First-principles data

LDA gives Mn4SnC2As (P-6m2) (remark: not the ground state) a density of states N(E) averaged over approximately E_F ± 0.2 eV of 0.778 states/eV per atom, a spin polarization ratio near the Fermi energy of -11.73 %, a Hill shear modulus of 78.60 GPa, a Hill-averaged Young's modulus of 205.1 GPa, a C11 of 279.1 GPa and a C12 of 119.2 GPa.
LDA predicts that Sc₂RuPd (Fm3̄m) has a density of states N(E) averaged over approximately E_F ± 0.2 eV of 0.382 states/eV per atom and a ⟨v_F⟩ of 4.680 10⁵ m/s.
HISS gives CuSnBi (R3̄m) (pressure: 3 GPa) (remark: doubtful) a density of states N(E) averaged over approximately E_F ± 0.2 eV of 0.268 states/eV per atom.
LAK predicts that LaRu2In2B (P4/mmm) has a density of states N(E) averaged over approximately E_F ± 0.2 eV of 0.338 states/eV per atom.
GGA-PBEsol predicts that FeRh₄AuGa₂ (P4/mmm) ((001) in-plane biaxial strain of -1.5%) has a density of states N(E) averaged over approximately E_F ± 0.2 eV of 0.671 states/eV per atom, a spin polarization ratio near the Fermi energy of 10.99 %, a maximum local spin moment of 3.014 μ_B, a magnetocrystalline anisotropy K per atom (K > 0 for an easy axis) of 0.115 meV per atom, a MAE per unit volume (positive for easy-axis anisotropy) of 1.343 MJ/m³ and an orbital moment of the most magnetic element of 0.067 μ_B.
HSE predicts that V₅NiSi₂ (P4̄m2) has a density of states N(E) averaged over approximately E_F ± 0.2 eV of 0.639 states/eV per atom.
HSEsol predicts that Au (Fm-3m) (-0.75% biaxial strain in the (111) plane) has a density of states N(E) averaged over approximately E_F ± 0.2 eV of 0.232 states/eV per atom and a ⟨v_F⟩ of 16.52 10⁵ m/s.
BEEF-vdW gives Fe₄ZnGa₃ (R3̄m) a density of states N(E) averaged over approximately E_F ± 0.2 eV of 1.195 states/eV per atom, a spin polarization ratio near the Fermi energy of -75.50 % and a maximum local spin moment of 1.367 μ_B.